Computed values

With DD-PBE0 on HSE06 geometries, we obtain for the complex formed by a lattice vacancy and a lithium interstitial defect (V$_{\mathrm{Si}}$–Li$_{\mathrm{i}}$) in diamond cubic Si (charge +1, spin 1, about Cs symmetry, nucleus: Li with 3 Si at 2.45 to 2.54 Å, part of the defect, 2.45 Å from the atom with the most spin) an isotropic ⁷Li hyperfine coupling a of 16.6 MHz, an axial ⁷Li hyperfine coupling b (A∥ = a + 2b) of -2.26 MHz, a quadrupole coupling eQVzz/h of ⁷Li of -0.13 MHz and a net spin on the atom (in its Voronoi cell) of 0.275 electrons.
Calculations on the complex formed by lithium incorporated on the zinc sublattice and a hydrogen interstitial defect (Li$_{\mathrm{Zn}}$–H$_{\mathrm{i}}$) in indium gallium zinc oxide InGaZnO$_{4}$ (P2/m) (Ga and Zn ordered in rows, charge +1, spin 1/2, about C1 symmetry, nucleus: Li with 1 H at 1.82 Å and 5 O at 1.85 to 2.21 Å, part of the defect, 2.01 Å from the atom with the most spin) with r²SCAN on HSE06 geometries yield an isotropic ⁷Li hyperfine coupling a of -2.68 MHz, an axial ⁷Li hyperfine coupling b (A∥ = a + 2b) of 1.73 MHz, a quadrupole coupling eQVzz/h of ⁷Li of -0.19 MHz and a net spin on the atom (in its Voronoi cell) of -0.005 electrons.
With hybrid DFT (HSE06), we obtain for lithium incorporated on the gallium sublattice (Li$_{\mathrm{Ga}}$) in wurtzite GaN (P6$_{3}$mc) (charge 0, spin 1, about Cs symmetry, nucleus: Li with 4 N at 1.91 to 2.33 Å, part of the defect, 2.25 Å from the atom with the most spin) an isotropic ⁷Li hyperfine coupling a of -6.61 MHz, an axial ⁷Li hyperfine coupling b (A∥ = a + 2b) of -1.49 MHz, a quadrupole coupling eQVzz/h of ⁷Li of 0.42 MHz, a field-gradient asymmetry η of 0.42, a net spin on the atom (in its Voronoi cell) of 0.058 electrons and a net s spin on the atom (in its PAW sphere) of -0.001 electrons.
Calculations on a lithium interstitial defect (Li$_{\mathrm{i}}$) in alpha-quartz SiO$_{2}$ (charge 0, spin 1/2, about C1 symmetry, nucleus: Li with 4 O at 1.82 to 2.03 Å and 1 Si at 2.58 Å, part of the defect, 2.68 Å from the atom with the most spin) with hybrid DFT (HSE06) (remark: this charge is never the stable one; its structure isn't quite that of the measured centre) yield an isotropic ⁷Li hyperfine coupling a of 2.72 MHz, an axial ⁷Li hyperfine coupling b (A∥ = a + 2b) of 0.85 MHz, a quadrupole coupling eQVzz/h of ⁷Li of -0.12 MHz and a net spin on the atom (in its Voronoi cell) of 0.006 electrons.
With r²SCAN on HSE06 geometries, we obtain for interstitial Li in monoclinic HfO2 (P21/c) (charge 0, spin 1/2, about C1 symmetry, nucleus: Li with 5 O at 1.82 to 2.11 Å and 2 Hf at 2.43 to 2.60 Å, part of the defect, 2.43 Å from the atom with the most spin) (remark: this charge is never the stable one) an isotropic ⁷Li hyperfine coupling a of -0.41 MHz, an axial ⁷Li hyperfine coupling b (A∥ = a + 2b) of 0.72 MHz, a quadrupole coupling eQVzz/h of ⁷Li of -0.28 MHz and a net spin on the atom (in its Voronoi cell) of 0.007 electrons.